Crystal & Space group & Case & Functional & Remark & Result \\
\hline
α-cristobalite SiO2(101) surface with 4.9 single silanol groups per nm² & - & band of the bend of OH bonded to Si (mixed with the bend of CH bonded to two C and Hf; Si-O stretch of O bonded to Hf and Si; the higher in wavenumber of 2 such; one mode per cell) at the reacting site after the step O-H* + Hf(MeCp)2Me(OMe) → O-Hf(MeCp)2(OMe)* + CH4, cell area 1.6 nm² & r2SCAN+rVV10 & such values missed their lab check in r2SCAN+rVV10; the product may have lower forms & harmonic vibrational frequency 1055 1/cm \\
transition state of the gas-phase addition Ta((CH3)3CN)(N(CH3)2)3 + Si2H6 → Ta(SiH3NC(CH3)3)(N(CH3)2)3(SiH3) & - & singlet reaction channel & ωB97X-D3(BJ) & - & d(Si–Si) of the breaking bond 2.47 Å; MBO(Si–Si) for the bond being broken 0.79; Ta···Si separation in the nascent bond 2.95 Å; Mayer bond order of the incipient Ta···Si bond 0.23; Si···N separation in the nascent bond 1.89 Å; Mayer bond order of the incipient Si···N bond 0.66 \\
Ge(100)-(2×1):SH,H with one SH and one H per dimer and the SH groups aligned along one side of the row & - & reaction S-H* + ZnEt2 → S-ZnEt* + C2H6 (first ligand exchange), 1.28 nm² surface cell & RPBE//r2SCAN+rVV10 & r2SCAN+rVV10 missed its lab check on barriers & activation barrier from the adsorbed state 0.44 eV; transition-state energy relative to the separated reactants 0.90 eV; barrier for the back reaction of the adsorbed products 1.93 eV; overall kinetic barrier for reaction and desorption (largest cumulative climb between any state and a later one) 0.90 eV \\
GeSi$_{3}$ & P-4m2 & Ce at the Ge position, chemically ordered alloy & DD-RSH-CAM & a charge may not be stable; this method missed its lab check on levels & ZPL for capture of a valence-band hole (initial charge state -1) 0.50 eV; relaxation energy for hole capture in charge state -1 0.16 eV; average phonon energy for hole capture in charge state -1 26 meV; lower bound on the Huang–Rhys factor S for hole capture in charge state -1 6.4; classical barrier for nonradiative hole capture in charge state -1 0.17 eV; E_em (radiative h⁺ capture, initial charge -1) 0.33 eV \\
amorphous In-Ga mixed oxide with a molar In-to-Ga ratio of 1:5 & - & O atom (bonded to 3 Ga; 3.81 Å from the defect) at interstitial H (charge +1; as a hydroxyl; nearest metals Ga at 2.5 Å, Ga at 2.6 Å, In at 2.8 Å, Ga at 2.8 Å and Ga at 2.8 Å) & HSE06 on r2SCAN geometries & such values missed their lab check; a learned potential made the glass; includes a lasting rearrangement of the glass & nuclear quadrupole coupling constant C_Q of ¹⁷O 5.23 MHz \\
alpha-Al2O3 & R-3c & Zn on Al's site next to a vacancy of Al, charge -2, spin 1, about C1 symmetry, nucleus: O with 3 Al at 1.87 to 1.93 Å, with the most spin & DD-PBE0 on HSE06 geometries & - & isotropic ¹⁷O hyperfine constant A_iso -28.9 MHz; ¹⁷O dipolar hyperfine coupling T (A∥ = a_iso + 2T) -63.9 MHz; nuclear quadrupole coupling constant of ¹⁷O -13.8 MHz; Voronoi atomic spin population ρ 0.824 electrons \\
ordered AlSb0.75As0.25 & P-43m, cubic & point defect Ta_{i}, ordered alloy & hybrid DFT (HSE06) & a lower state may be missing; this method missed its lab check on levels & emission bandwidth at room temperature for hole capture by a center of charge +1 0.20 eV \\
Ti2N & P42/mnm, tetragonal & point defect Sb_{N} & optB86b-vdW on r2SCAN geometries & not checked against measurements & solution energy of Sb relative to bulk Sb and N2 9.01 eV \\
ZnO(10-10) (wurtzite), hydroxylated, with 3.0 terminal OH/nm², 3.0 bridging OH/nm² and 3.0 H2O/nm² & - & In atom (in C2H6In; bonded to 2 C, and to 2 O of the surface) of the adsorbed product of the step O-H* + InMe3 → O-InMe2* + CH4, at a coverage of 0.75/nm² & PBEsol ΔSCF on r2SCAN+rVV10 geometries & not checked against measurements; the product may have lower forms & core-level shift (CLS) of In 3d5/2 relative to indium coordinated by 3 C in a free trimethylindium molecule -1.21 eV \\
a Si vacancy near the interface of nitrided SiO2 on Si0.75Ge0.25(110) strained to Si & - & 2.7 Å into the Si0.75Ge0.25 from interface 1, at a site bonded to 2 Ge + 2 Si, Fermi level at the VBM of Si0.75Ge0.25, against Si & hybrid DFT (HSE06) & one site in one model; a nearby site is lower; a lower state of another sort isn't counted; includes a wider rearrangement of the stack; its rebonding leaves an atom further out short of a bond; not converged with the cell's size; not checked against measurements & formation energy for a defect charge of +2 3.14 eV; formation energy for a defect charge of +1 2.86 eV \\
ZnO (P63mc) at a doping level of 2.6×10²¹ cm⁻³ (6.25% substitution of Zn by Bi) & - & periodic dopants in the neutral charge state, lattice vectors of the r2SCAN-relaxed undoped host, spin-orbit effects omitted & LAK on r2SCAN geometries & the same calculation in HSE06 missed its lab check & calculated change in E_g with doping (host-like valence edge to host-like conduction edge) 0.588 eV \\
tetragonal P42/nmc Hf0.5Zr0.5O2 with Er substituting 6.25% of the cation sites and charge-compensating vacancies on 1.56% of the O sites & - & ε_xx = ε_yy = 0% referred to the polar phase's (111) plane, this phase's own lowest-energy orientation, one SQS realization, Hf15Zr15Er2O63 & DFT (r2SCAN) & the same calculation in r2SCAN+rVV10 missed its lab check & energy difference from the polar Pca2_1 film, E − E_film(Pca2_1) 26.9 meV per formula unit \\
the aqueous cleavage of the Si-O bond of SiF3-OSi(OH)3 (a cluster model of SiO2) by water & - & 1 further explicit water, in pure water, associative path & DLPNO-CCSD(T)/CBS//B3LYP-D4 plus ωB97M-V/SMD solvation & this method missed its lab check; the vibrations don't confirm a saddle & largest free energy barrier at 25 °C measured from the reactants or any preceding minimum 62.9 kJ/mol; log10 k (Eyring, per bond, k in s⁻¹, 25 °C, pure water) 1.8 \\
monoclinic HfO2 & P21/c, monoclinic & (F_{O} + Ba_{Hf}) complex, charge -1, on the O site with 3 Hf at 2.04 to 2.14 Å, atom: F with 2 Hf at 2.05 to 2.19 Å, 2 O at 2.39 to 2.56 Å and 1 Ba at 2.42 Å, part of the defect & DFT (r2SCAN) & - & ground-state Bader charge of F -0.79 e \\
the reaction Ni(iPr-amd)2* → Ni(iPr-amd)* + iPr-amd* on Ni/Si-terminated NiSi(111) precovered with 2.6 H per nm² & - & 1.54 nm² cell, iPr-amd: N,N'-diisopropylacetamidinate & r2SCAN+rVV10//rev-vdW-DF2 & the same calculation in rev-vdW-DF2 missed its lab check on clean surfaces' barriers; the layer rearranges into a higher form than its reference, and a lower one may exist; the clean surface was searched harder than the layer; it binds differently on the clean surface; the clean surface's value is doubtful & transition-state energy relative to that on the clean surface, both referenced to the gas phase -0.71 eV \\
cubic BAs & F-43m & Pt migration by the interstitial mechanism, path: the lowest for long-range travel, charge 0 & DFT (PBEsol) & not checked against measurements & migration energy ΔE_m 1.24 eV; migration volume (positive if pressure raises the barrier) 5.5 Å^3; lowest slope of migration energy vs. tensile biaxial strain in the (001) plane among hop orientations -105 meV/%; rate of change of the diffusion barrier with equibiaxial tensile strain in the (001) plane, highest value over orientations -6 meV/%; (∂E_m/∂ε)_min over orientations, uniaxial stress along [110], tension positive -97 meV/%; maximum strain derivative of the migration barrier over orientations, uniaxial stress along [110] (tensile strain positive) 91 meV/% \\
polar Pca2₁ phase of HfO2 with 6.25 cat.% La and compensating vacancies on 1.56% of O sites & - & film orientation (001), biaxial strain +1%, one Hf30La2O63 SQS, switching path: uniform, via Pbcm, oxygen through the cation planes & r2SCAN+rVV10 & - & mean anion travel with respect to the cation sublattice 0.709 Å; effective charge per anion over the polarization reversal path -2.07 e \\
monoclinic ZrO2 & P21/c, monoclinic & point defect Cr_{Zr}, charge 0, spin 1, about C1 symmetry, nucleus: O with 1 Cr at 2.02 Å and 3 Zr at 2.19 to 2.30 Å, 2.02 Å from the atom with the most spin & r2SCAN on HSE06 geometries & in a test radical the isotropic part was over 25% off the all-electron value & isotropic ¹⁷O hyperfine constant A_iso 0.72 MHz; ¹⁷O dipolar hyperfine coupling T (A∥ = a_iso + 2T) 2.40 MHz \\
aqueous reaction HOCl + H14Si9 (SMILES [SiH2]1[SiH]2[SiH2][SiH]3[SiH2][SiH]1[SiH2][SiH]3[SiH2]2) → HCl + H14OSi9 (SMILES O[Si]12[SiH2][SiH]3[SiH2][SiH]([SiH2][SiH]1[SiH2]3)[SiH2]2) & - & solutes in molecular (undissociated) form, 1 M in pure water, implicit solvation only & r2SCAN-D4/SMD//B3LYP-D4 & checked against only a few measurements & reaction Gibbs energy Δ_rG at 25 °C -309.9 kJ/mol \\
rocksalt MgO & - & (F_{O} + F_{O}) complex, charge +1, spin 1/2, about D2h symmetry, nucleus: Mg with 4 O at 2.02 to 2.09 Å, with the most spin, mean of 2 alike & r2SCAN on HSE06 geometries & this charge is never the stable one & ²⁵Mg quadrupolar coupling constant C_Q -5.18 MHz; Voronoi atomic spin population ρ 0.142 electrons \\
interstitial O near the interface of amorphous HfO2 on amorphous In2O3 & - & 3.4 Å into the amorphous HfO2 from interface 2, bonded to 3 Hf + 1 O at charge 0, bonded to 3 Hf at charge -2 & hybrid DFT (HSE06) & one site in one model; one charge is only metastable; this method missed its lab check; includes rebonding & mass-weighted atomic displacement on charge capture or emission, ΔQ (0/-1) 6.1 amu^½ Å \\
low-density a-InGaZnO4 (ρ = 4.75 g/cm³) & - & Zn atom (neighbours O at 1.92 and 1.94 Å; H at 1.53 Å; nearest metal Zn at 2.87 Å; 1.53 Å from the defect) at an O vacancy with one H 3.0 Å away (charge -1; as H on metal; the missing O was bonded to 2 In and 1 Zn; the metals nearest to the vacant site are In at 1.4 Å, In at 2.4 Å, Zn at 2.6 Å, Ga at 3.1 Å and In at 3.7 Å) & HSE06 on r2SCAN geometries & such values missed their lab check; a learned potential made the glass; metals trap two of the electrons, and in HSE06 such forms are almost never as stable as charge +1 & nuclear quadrupole coupling constant C_Q of ⁶⁷Zn 52.3 MHz; η_Q 0.66 \\
hafnon (HfSiO4) & - & point defect Cu_{Hf}, q = 0, S = 3/2, approximate Cs symmetry & PBEsol on HSE06 geometries & a lower, rearranged state exists; the ground state is unsure & total copper spin population 0.94 electrons; total hafnium spin population 0.00 electrons; total oxygen spin population 2.06 electrons; total silicon spin population 0.01 electrons \\
gaseous Se(NEtMe)2 & - & name: bis(ethylmethylamido)selenium & binary-encounter-Bethe (BEB) theory on G0W0 levels//ωB97X-D3(BJ) & this method missed its lab check & maximum total electron ionization cross section σ_max 27.6 Å² \\
amorphous HfOF2 & - & top Hf atom (originally bonded to 6 F) carrying 4 NMe2 (the surface has 4 F fewer), 1.39 nm² cell & r2SCAN+rVV10 & one site of one small amorphous model & Bader charge on Hf 2.57 e; net Bader charge of all ligands -2.18 e; outward movement of the Hf atom 0.28 Å; shortest Hf–surface bond length 1.99 Å; number of bonds anchoring the hafnium atom to the surface that remain 2 \\
GaN & P63mc, hexagonal & substitutional Sn on the Ga site at a perfect basal ⟨a⟩ screw dislocation, Burgers vector 1/3⟨11-20⟩, line along ⟨11-20⟩, core structure: shuffle set, in the middle of a six-membered ring, one defect per 12.7 Å of line & DFT (r2SCAN) & - & distance between tin and its closest atom in the bulk, charge +1 2.04 Å; Löwdin partial charge of Sn in the bulk for the +1 charge state 1.46 e \\
gaseous PO2H & - & name: hydridodioxophosphorus & G0W0@ωB97X-D3(BJ)//ωB97X-D3(BJ) & - & binding energy of occupied level 1 counted down from the HOMO, degenerate levels counted once 13.0 eV; binding energy of occupied level 2 counted down from the HOMO, degenerate levels counted once 13.2 eV; binding energy of occupied level 3 counted down from the HOMO, degenerate levels counted once 15.3 eV; binding energy of occupied level 4 counted down from the HOMO, degenerate levels counted once 15.5 eV; binding energy of occupied level 5 counted down from the HOMO, degenerate levels counted once 16.5 eV \\
beta-Si3N4 & P63/m, hexagonal & (V_{N} + Ti_{Si}) complex, N site with Si coordination number 3 and average bond distance 1.73 Å, supercell moment 0 μB for charge +1, 1 μB for charge 0 & HISS & such values missed their lab check & relaxation energy in charge state +1, from the equilibrium geometry of charge state 0 0.83 eV; S_HR in charge state +1, from the geometry of charge state 0 13; effective phonon energy at charge +1, +1/0 configuration coordinate 55 meV; relaxation energy in charge state 0, from the equilibrium geometry of charge state +1 0.84 eV; S_HR in charge state 0, from the geometry of charge state +1 13; effective phonon energy at charge 0, +1/0 configuration coordinate 55 meV \\
amorphous In-Ga-Zn oxide (In:Ga:Zn = 1:1:2) & - & O atom (neighbours Zn at 1.88 Å (which has 3 O), Zn at 1.93 Å (5 O), Zn at 1.94 Å (4 O); 3.32 Å from the defect) at an O vacancy (charge 0; the missing O was bonded to 2 In and 2 Zn; nearest metals Zn at 1.7 Å, In at 2.0 Å, In at 2.1 Å, Zn at 2.4 Å and In at 3.2 Å), 1 eV broadening, energy scale calibrated to ZnO's measured peak & LAK with a full core hole on r2SCAN geometries & not checked against measurements; a learned potential made the glass & O K-edge XANES peak height (absolute cross section, peak 1 of 3) 0.86 Mb; O K-edge absorption cross section at the 2nd of 3 peaks 0.74 Mb; O K-edge XANES peak cross-section (peak 3 of 3) 0.51 Mb \\
diffusion of the interstitial N along the (103)[010] symmetric tilt grain boundary in C11b MoSi2 & - & - & DFT (r2SCAN) & not checked against measurements & migration barrier along [010] 0.80 eV; migration barrier along [-301] 1.92 eV; lowest activation energy for migration along the boundary minus that in the bulk -0.16 eV; migration barrier in the easiest direction minus the bulk's, plus the segregation energy -1.52 eV \\
cyclo[CCH2CH2CHCHCH2CH2CH] adsorbed on Al/Cu-terminated θ-CuAl2(101) & - & - & rev-vdW-DF2 & - & total net Bader charge summed over the adsorbate atoms -0.72 e; work function shift on adsorption at 1 adsorbate per 1.41 nm² -0.37 eV; highest-frequency harmonic mode of the adsorbate 3053 1/cm \\
heavily doped InGaZnO4 (R3m) in which 1.4×10²¹ rhenium atoms per cm³ replace 11.1% of the indium atoms & - & crystalline, separate Ga and Zn layers, periodic dopants (q = 0), undoped r2SCAN cell, w/o SOC & LAK on r2SCAN geometries & not checked against measurements & Fermi level position above the CBM (pristine host, same electron density, compensating jellium) 1.312 eV \\